DFT results

HSE06 with spin-orbit coupling where it matters, over all directions run on germanium monosulfide (P2_1/m), carriers: electrons finished: electron effective mass m* = 0.18 m0
GGA-PBEsol run on Ta2Hf2C2SbP (P-6m2) finished: mass density = 12.43 g/cm³, formation energy with respect to competing phases = 38 meV atom⁻¹, total DOS at the Fermi energy = 0.428 per eV per atom
Boltzmann equation in PET-MAD, on a structure that the potential relaxed and DFT didn't run on SnIn2CdP4 (P-42m), temperature: 300 finished: average lattice thermal conductivity at room temperature from the Boltzmann transport equation with a machine-learned potential = 27.82 W/(m·K), lattice contribution to the thermal conductivity at room temperature, maximum over all directions (Boltzmann transport, machine-learnt potential) = 28.69 W/(m·K), smallest principal value of the MLIP-based BTE lattice thermal conductivity tensor at room temperature = 27.39 W/(m·K), lattice thermal conductivity anisotropy ratio κ_max/κ_min at room temperature (BTE, machine-learned potential) = 1.05, Tr(κ_L)/3 of the isotope-pure crystal at room temperature from the phonon Boltzmann equation with an ML interatomic potential = 29.45 W/(m·K), MLIP-predicted mean relative line width of the phonon modes at room temperature from the Peierls-Boltzmann equation = 0.38 %
r²SCAN+rVV10 run on Al3Ba3Ge2Si (P-62m) finished: mass density = 4.40 g/cm³, formation energy with respect to competing phases = 1 meV atom⁻¹, cohesive energy = 3.98 eV/atom, total DOS at the Fermi energy = 0.45 per eV per atom
r2SCAN meta-GGA run on germanium telluride (Pnma) finished: heat of formation = -0.01 eV/atom; vs lab value: GeTe (R3m): formation enthalpy -7.8 kcal/mol, or -0.169 eV/atom (298 K)
r2SCAN meta-GGA run on ZnB4Se3 (P-43m), (211) face (remark: may be polar) finished: surface formation energy = 0.14 J/m²
strained cells' levels (r²SCAN, without spin-orbit coupling) run on SnAl4In4SiTe8 (P-4), temperature: 600, bands: hse06, carriers: electrons, doping: 19 finished: CBM deformation potential E_def = 2.5 eV
HSE06 hybrid DFT run on 4H-gallium nitride finished: lattice contribution to the a-axis thermal conductivity at room temperature (HSE06 + BTE) = 186.42 W/(m·K), lattice contribution to the thermal conductivity along b at room temperature (Boltzmann transport, HSE06 hybrid functional) = 186.42 W/(m·K), lattice thermal conductivity along the c axis at room temperature (BTE, HSE06) = 163.31 W/(m·K), phonon mean free path at 50% cumulative lattice thermal conductivity at room temperature (BTE, HSE06) = 280.5 nm, isotropic average of κ_l at room temperature in the absence of isotopic disorder (HSE06 Boltzmann transport calculation) = 246.43 W/(m·K), Γ_4ph/Γ_total of heat-carrying modes (300 K, BTE, HSE06) = 5.0 %; vs lab value: GaN (wurtzite, P63mc): thermal conductivity 215 W/(m K) (in the basal plane, low defect density, natural isotopes), thermal conductivity 225 W/(m K) (along c, low defect density, natural isotopes)